Computed values

1. CH₃CCH on Mo(321): r²SCAN+rVV10//rev-vdW-DF2 (remark: the same calculation in rev-vdW-DF2 missed its lab check) E_ads (negative if bound) -4.06 eV, formation energy relative to CH₄(g) and H₂(g) 1.24 eV
2. solid Zr(C11H19NSi)Cl2 (C11H19NSi has SMILES CC(C)(C)[N-][Si](C)(C)c1ccc[cH-]1), molecular crystal (hypothetical), prototype: Ti analogue, space group: P-1, f.u. per primitive cell: 2, disorder: approximated by an ordered model: rev-vdW-DF2 (remark: this method missed its lab check on differences between like compounds; this functional's sublimation energies depend on the pseudopotentials) sublimation energy excluding zero-point and thermal contributions 107.4 kJ mol⁻¹, approximate solid-to-gas enthalpy change at 298 K (static energy change − 2RT) 102.4 kJ mol⁻¹, energy cost of breaking up the lattice into free molecules without geometry relaxation 110.6 kJ mol⁻¹, molecular relaxation energy (gas-phase minimum minus isolated molecule at its crystal geometry) -3.3 kJ mol⁻¹
3. amorphous HfO₂ with 6.7 OH/nm², butyltrihydroxysilane adsorbed, cell footprint 1.19 nm²: r²SCAN+rVV10 (remark: not checked against measurements; one patch of a glass that a learned potential made) adsorption energy of the intact molecule, negative when bound -1.96 eV
4. short-circuited CoSi₂/o-Hf₀.₅Zr₀.₅O₂/CoSi₂ heterostructure (polar Pca2_1 phase, Si-terminated electrodes, all layers (001)-oriented), t = 12 cation layers, ordered alloy, fluorite CoSi₂ strain-matched to the film, abrupt monodomain model, P = 0 for cubic fluorite: LDA on r²SCAN+rVV10 geometries (remark: the same calculation in r2SCAN+rVV10 missed its lab check; the electrode is strained by up to 5.1%; includes any change in the interface's bonding) ΔΦB for electrons (P away from electrode − P toward electrode) 0.00 eV
5. Ti₆O (P-31m, #162), r²SCAN geometry: r²SCAN + Boltzmann transport with a constant mean free path (remark: this method missed its lab check; the mean Hall coefficient's sign depends on the scattering that is assumed; the bands' parts of the mean Hall coefficient nearly cancel, so unequal scattering could change even its sign; so anisotropic that a polycrystal's value can lie far from the mean) ordinary RH (B ∥ a, B → 0, 295 K) -1.02 ×10⁻¹⁰ m³/C, low-field ordinary Hall coefficient RH at 295 K for B ∥ c 3.32 ×10⁻¹⁰ m³/C, ordinary RH at 295 K (low-field limit, directional average, negative if electron-like) 0.423 ×10⁻¹⁰ m³/C
6. a-In₂O₃ with interstitial O, site relaxing to a peroxide at q = 0, d(O–In) = 2.12, 2.20 Å on the first O and 2.17, 2.21 Å on the second, EF = E_CBM, μ_O = ½E(O₂): HSE06 (remark: a learned potential made the glass; not checked against measurements, and a related check on crystals missed; one site in one model) energy required to form the defect in charge state 0 0.98 eV, energy required to form the defect in charge state -2 0.52 eV
7. InGaZnO₄ in a low-density amorphous state at 4.75 g/cm³, O atom (bonded to 2 In, 1 Ga and 1 Zn at 1.95 to 2.24 Å), quenched sample no. 4, free of defects: HSE06 on r²SCAN geometries (remark: such values missed their lab check; a learned potential made the glass) ¹⁷O quadrupolar coupling constant C_Q 4.79 MHz
8. gaseous CuCp(OH), name: (cyclopentadienyl)(hydroxo)copper: ωB97X-D3(BJ) shortest Cu–C bond length (central atom to ligand) 2.180 Å, longest Cu–C distance from the central atom to a ligand 2.278 Å, Cu–O interatomic distance 1.780 Å, Cp–Cu–O bond angle 171 degrees
9. amorphous Al2O3 with 7.2 OH per nm², reaction O-H* + Ru(EtCp)2 → O-Ru(EtCp)* + EtCpH (Ru(EtCp)2 = bis(ethylcyclopentadienyl)ruthenium) at a full inhibitor layer of ethanol (bound by EtOH + OH* → C2H5O* + H2O; 5.4 per nm²), less one molecule per cell,, 1.11 nm² cell, gas at 10 Pa: transition-state theory on rev-vdW-DF2//r²SCAN+rVV10 (remark: not checked against measurements; no saddle was found; one patch of a glass that a learned potential made; the products lie above the transition state; the slab has a lower form; with estimated vibrations) log10 of the reaction probability per surface collision at 250 °C -24.7
10. Ta(NtBu)(NEt2)3 adsorbed on bare Cu2O(111), undissociated, 0.81 molecules/nm²: RPBE-D3//r²SCAN+rVV10 (remark: not checked against measurements; the surface is metastable, as it has a lower form) adsorption energy E_ads (negative = exothermic) -3.11 eV
11. amorphous In-Ga-Zn oxide (In:Ga:Zn = 3:1:2), O atom (bonded to 1 Ga and 3 Zn; 3.48 Å from the defect) at interstitial H (charge -1; as a hydroxyl; nearest metals Ga at 2.3 Å, In at 2.7 Å, In at 2.7 Å, Zn at 3.1 Å and In at 3.2 Å): HSE06 on r²SCAN geometries (remark: such values missed their lab check; a learned potential made the glass; metals trap two of the electrons, and in HSE06 such forms are almost never as stable as charge +1; includes a lasting rearrangement of the glass; the sign means little, as η is near 1) ¹⁷O quadrupolar coupling constant C_Q -3.66 MHz
12. hfac* + NH₃* → Hhfac* + NH₂* on Rh(111), Hhfac: hexafluoroacetylacetone (enol), hfac: hexafluoroacetylacetonate: rev-vdW-DF2 nitrogen-hydrogen distance in the activated complex (bond being broken) 2.20 Å, oxygen-hydrogen distance in the activated complex (bond being formed) 1.00 Å, abs(ν_imag) at the TS, rigid slab 121 1/cm, q_Bader(ads) at the TS -0.96 e, ZPVE correction to the forward barrier height -0.07 eV
13. acidic Ge–O hydrolysis (cluster: Ge(OH)F₂-OGe(OH)₃, model for: GeO₂, etchant: aq. H₃O⁺), 3 extra explicit H2O, [etchant] = 1 M, associative pathway: PBE0-D3(BJ)/SMD//B3LYP-D4 (remark: this method missed its lab check; the change with temperature is unreliable; probably too high, as the hydronium must stay beside the bond) base-10 logarithm of the per-bond Eyring rate in s⁻¹ at 80 °C and an etchant concentration of 1 mol L⁻¹ 2.3, base-10 logarithm of the per-bond Eyring rate in s⁻¹ at 160 °C and an etchant concentration of 1 mol L⁻¹ 2.0
14. gas-phase dissociation Hf(MeCp)Me(OMe)⁺ → Hf(MeCp)Me⁺ + OCH3: ωB97M-V//ωB97X-D3(BJ) (remark: not checked against measurements) dissociation energy D_0 5.44 eV
15. tetragonal GeO₂, Y_Ge defect, net charge -1 e: PBEsol (partly with r²SCAN force constants) + T-matrix (remark: not checked against measurements; the defect's scattering is probably a little low; a weak resonance can come from the cell's size; rough, as an atom is too loosely held to be harmonic) frequency of resonant phonon scattering 0.77 THz
16. reaction SiHBr* → SiH* + Br* on Si-terminated ZrSi2(021) (axes c < a < b): RPBE//rev-vdW-DF2 energy barrier for the surface reaction from the adsorbed initial state 0.43 eV